Simulation summary

We ran RPBE ΔSCF on r2SCAN+rVV10 geometries on a surface Ru atom (bonded to 9 Ru, and to O of the adsorbate; 1.2 Å below the adsorbate-free surface's top heavy atom) beside intact adsorbed (3-aminopropyl)triethoxysilane on Ru(0001), with a quarter layer of O in hcp hollows (2×2) (coverage 0.57 per nm²) (remark: its lab check passed, but had no case like this) and found that its Ru 3d5/2 core-level binding energy relative to EF (calibrated against one experimental peak) is 279.60 eV and its XPS chemical shift of Ru 3d5/2 from the substrate component is -0.39 eV.